- L12 TiCo3 in Pm-3m: AM05 net magnetic moment 0.57 μB per atom